Ni₄Co in I4/m, no. 87, shear strain of +4.5% between the [110] and [001] directions; HSE06; computed bandgap energy 0.0 eV
Cu₂O in P4₂/mnm, no. 136; PBEsol; computed bandgap energy 0.0 eV; vs measured: Cu2O (cuprite, Pn-3m): band gap = 2.2 eV
LaAgSe₂ in R3̄m, no. 166; HSE06; computed bandgap energy 2.6 eV
Ga₆InAs₇ in R3m, no. 160; HSE06; computed bandgap energy 0.9 eV
Ni₃Co₃FeMn in Cccm, no. 66, +2% biaxial (001) strain at constant perpendicular cell length; HSE06; computed bandgap energy 0.0 eV
AuRhSe2 in P63/mmc, +6.75% shear strain between [0001] and [11-20]; HSE06; computed bandgap energy 0.9 eV
Al₄Ni in I4/m, no. 87, +2.4% (001) biaxial strain; r2SCAN; computed bandgap energy 0.0 eV
PtCrF₆ in P3̄1c, no. 163, constrained to the CoPtF₆ lattice; r2SCAN; computed bandgap energy 0.0 eV
Hf₂NbSiC₄ in P3m1, no. 156; N12; computed bandgap energy 0.0 eV
FeAcLiH₆ in P3m1, no. 156; B3LYP; computed bandgap energy 3.1 eV
Sn₂Ge₃SSe₄ in R3m, no. 160, +2.4% (101̄0) biaxial strain; HSE06; computed bandgap energy 0.3 eV
Ga₂NiIr₂Ti₃Si in Amm2, no. 38; r2SCAN; computed bandgap energy 0.0 eV
GaHg₂CuTe₄ in I4̄2m, no. 121; r2SCANh; computed bandgap energy 0.5 eV
Cd₁₂Ta in Im3̄, no. 204; AM05; computed bandgap energy 0.0 eV
ordered Ga₀.₇₅Al₀.₂₅As in Cm, no. 8; HSE06@PBE; computed bandgap energy 1.4 eV; vs measured: Ga0.75Al0.25As (alloy, F-43m): band gap = 1.81 eV (film, 300 K, direct, reflectivity)
ordered Sr₀.₂₅Ca₀.₇₅Cu in P3m1, no. 156; r2SCAN+rVV10; computed bandgap energy 0.0 eV
Zn₃Pb₂MgTe₆ in Pmm2, no. 25; r2SCAN; computed bandgap energy 0.9 eV
C₈Br₈O₂Te₂ in P1̄, no. 2; rVV10; computed bandgap energy 0.5 eV
CrCa₂O₄ in I4/mmm, no. 139, spin polarisation off; r2SCAN; computed bandgap energy 0.0 eV
Ru2Ge3 in R-3c; M11 (remark: doubtful); computed bandgap energy 5.2 eV; vs measured: Ru2Ge3 (tetragonal (high-temperature), P-4c2): band gap = 0.34 eV (high-temperature phase, from resistivity, resistivity vs temperature)
C16H28CuN2O2 in C2/c; vdW-DF (remark: doubtful: the cells may be in different spin or electronic states, so their differences needn't come from the stated change); computed bandgap energy 0.7 eV
C20H8Cl4N2 in P21/c, at 1 GPa; r2SCAN; computed bandgap energy 0.4 eV
Ni2CoGe in F-43m; PBEsol+DMFT; computed bandgap energy 0.0 eV
Ti6TaAl5 in Cmmm; optPBE-vdW; computed bandgap energy 0.0 eV